Simulation summary

* Cu7Ag2 in R-3, no. 148, (11-20)-oriented surface, 9.1 Å film: DFT-PBEsol (remark: doubtful: the k-mesh, or the interpolation on it, may be too coarse) work function φ 4.6 eV
* ZrAlMoN3 in I4mm: DFT (LDA) atomic volume 10 A^3/atom
* SnMgCu2STe3 in Cm, no. 8: DFT (r2SCAN) atomic volume 27 A^3/atom
* Zn9Sc2Ca in C2/m, no. 12: DFT-PBEsol B0 83 GPa
* WYN3 in Pm, no. 6, point defect Si_N (site 2 of 3), 1 in 21: hybrid DFT (HSE06) (remark: doubtful: it includes the strain energy of another functional's geometry) substitution energy 3.0 eV
* AgCd4Pd4 in Imm2, no. 44: DFT-PBEsol theoretical Eg 0.0 eV
* Sn3GeO8 in Cm, no. 8, point defect V_Sn^{×} (site 2 of 3), 36-atom cell, from the pure elements: DFT (r2SCAN) E_form 11.9 eV
* Ti2Rh in I4/mmm, (001) surface, 19.4 Å film: HSEsol theoretical Eg 0.0 eV [measured: bulk Ti2Rh (phase not stated): band gap = 0 eV (a metal, no gap)]
* Cd3HgS3Se in Cm: DFT (r2SCAN) formation energy from the elements -0.7 eV/atom
* Bi2ZnO6 in P-31m, no. 162, point defect V_O^{×}, 27-atom cell: hybrid DFT (HSE06) theoretical largest eigenvalue gap in the neighborhood of the Fermi level 1.169 eV, theoretical HOMO-LUMO energy gap ΔEHL 1.169 eV [measured: undoped Bi2ZnO6 (P42/mnm): optical gap = 1.53 eV (diffuse reflectance)]
* β-SrHN, (010)-oriented surface, 3.9 Å film: HSE12 (remark: doubtful: it includes the strain energy of another functional's geometry) E_surf 0.6 J m⁻²
* Sc6TaO12 in R-3: GAM (remark: doubtful: it includes the strain energy of another functional's geometry) formation energy from the elements -2.8 eV/atom